formula  space group  theory  remark  result
Tb2ZrSe5  Pnma  r2SCAN meta-GGA  4f levels left out  formation energy relative to the convex hull 24 meV atom⁻¹; mass density 7.11 g/cc
hexagonal Pd6InTe2  P-62m, #189  r2SCAN meta-GGA  -  electron occupation of the 5s subshell per tellurium atom 1.7; DOS-weighted average of E − E_F over occupied Te 5s states -12.50 eV; electron occupation of the 5p subshell per tellurium atom 4.0; DOS-weighted average of E − E_F over occupied Te 5p states -4.84 eV
monoclinic yttrium orthoborate  -  r2SCAN meta-GGA  -  11 component of the elastic stiffness tensor in Voigt notation 273 GPa; 12 component of the elastic stiffness tensor in Voigt notation 98.5 GPa; 13 component of the elastic stiffness tensor in Voigt notation 128 GPa; 22 component of the elastic stiffness tensor in Voigt notation 271 GPa; 23 component of the elastic stiffness tensor in Voigt notation 131 GPa; 33 component of the elastic stiffness tensor in Voigt notation 342 GPa
tetragonal InRuSbO6  P4_2nm, #102  r2SCAN meta-GGA  -  hole effective mass in the ab plane 7.5 m₀; hole effective mass along the c axis 1.2 m₀
tetragonal La2VIr3P4  P-4m2, #115  r2SCAN meta-GGA  -  nearest-neighbour bond length d(Ir–P) 2.36 angstrom; nearest-neighbour bond length d(V–P) 2.46 angstrom; nearest-neighbour bond length d(La–P) 3.12 angstrom
cubic perovskite caesium calcium bromide  -  r2SCAN+rVV10  -  11 component of the elastic stiffness tensor in Voigt notation 54.9 GPa; 12 component of the elastic stiffness tensor in Voigt notation 9.2 GPa; 44 component of the elastic stiffness tensor in Voigt notation 9.6 GPa
CsCaYI6  P-31c  r2SCAN+rVV10  -  principal component of the electric field gradient at the cesium site -1.38 ×10²¹ V/m²; Cs quadrupolar asymmetry parameter η_Q 0.00; magnitude of C_Q(Cs) 0.115 MHz; frequency of the uppermost Cs NQR line 0.025 MHz; principal component of the electric field gradient at the calcium site -0.166 ×10²¹ V/m²; Ca quadrupolar asymmetry parameter η_Q 0.00
monoclinic CdPdH2F8  C2/m, #12  r2SCAN+rVV10  -  avg. Bader charge (Cd) 1.54 e; avg. Bader charge (Pd) 1.89 e; avg. Bader charge (H) 0.75 e; avg. Bader charge (F) -0.62 e